First-principles data

When Y2Mo2C3 (C2/m) is calculated with DFT-r2SCAN, the nearest neighbours (Mo–C) is 2.06 Å and the nearest neighbours (Y–C) is 2.45 Å. We ran r2SCAN+rVV10 on Ba6TlSb2I3 (C2/m) and found that its nearest neighbours (Ba–Sb) is 3.42 Å, its nearest neighbours (Ba–Tl) is 3.45 Å and its nearest neighbours (Ba–I) is 3.63 Å. We ran DFT-r2SCAN on TaRuRhGa (I-4m2, #119) and found that its nearest neighbours (Ru–Ga) is 2.68 Å, its nearest neighbours (Ta–Rh) is 2.68 Å and its nearest neighbours (Ta–Ru) is 2.68 Å. We ran DFT-r2SCAN on Ca6Si2NF (Fm-3m, #225) and found that its nearest neighbours (Ca–N) is 2.31 Å, its nearest neighbours (Ca–F) is 2.45 Å and its nearest neighbours (Ca–Si) is 3.37 Å. When KNaSn2I6 (R3, #146) is calculated with r2SCAN+rVV10, the nearest neighbours (Sn–I) is 3.08 Å, the nearest neighbours (Na–I) is 3.20 Å and the nearest neighbours (K–I) is 3.40 Å. When K2Th2S5 (Cmce, #64) is calculated with r2SCAN+rVV10, the nearest neighbours (Th–S) is 2.75 Å and the nearest neighbours (K–S) is 3.14 Å. When Sr6NiZn (Amm2, #38) is calculated with DFT-r2SCAN, the nearest neighbours (Ni–Zn) is 2.36 Å, the nearest neighbours (Sr–Ni) is 3.03 Å, the nearest neighbours (Sr–Zn) is 3.18 Å and the nearest neighbours (Sr–Sr) is 3.99 Å. We ran r2SCAN+rVV10 on KHgSbBr6 (P312) and found that its nearest neighbours (Hg–Br) is 2.82 Å, its nearest neighbours (Sb–Br) is 2.82 Å and its nearest neighbours (K–Br) is 3.23 Å. We ran r2SCAN+U on Nd2CoPtO6 (P2_1/c, #14) and found that its nearest neighbours (Pt–O) is 2.02 Å, its nearest neighbours (Co–O) is 2.04 Å and its nearest neighbours (Nd–O) is 2.35 Å. We ran DFT-r2SCAN on Pd9Bi2Sb (P4/mmm, #123) and found that its nearest neighbours (Pd–Pd) is 2.82 Å, its nearest neighbours (Pd–Sb) is 2.82 Å and its nearest neighbours (Pd–Bi) is 2.89 Å. When Ba5Ga6 (Cmmm, #65) is calculated with DFT-r2SCAN, the nearest neighbours (Ga–Ga) is 2.58 Å and the nearest neighbours (Ba–Ga) is 3.49 Å. When LaCeO2I2 (P4mm, #99) is calculated with r2SCAN+rVV10, the nearest neighbours (Ce–O) is 2.37 Å, the nearest neighbours (La–O) is 2.39 Å, the nearest neighbours (Ce–I) is 3.46 Å and the nearest neighbours (La–I) is 3.47 Å. When CsRbTlBi (Imm2, #44) is calculated with r2SCAN+rVV10, the nearest neighbours (Tl–Bi) is 3.07 Å and the nearest neighbours (Cs–Rb) is 3.83 Å. When Ti4Zn3Al2 (C2/m, #12) is calculated with DFT-r2SCAN, the nearest neighbours (Zn–Zn) is 2.56 Å, the nearest neighbours (Ti–Ti) is 2.73 Å and the nearest neighbours (Zn–Al) is 2.75 Å. When Y6Ni2Ge (Immm, #71) is calculated with DFT-r2SCAN, the nearest neighbours (Ni–Ni) is 2.37 Å, the nearest neighbours (Y–Ni) is 2.72 Å and the nearest neighbours (Y–Ge) is 2.98 Å. When PtCu5Zn6 (Cmmm, #65) is calculated with DFT-r2SCAN, the nearest neighbours (Cu–Zn) is 2.52 Å and the nearest neighbours (Pt–Zn) is 2.61 Å.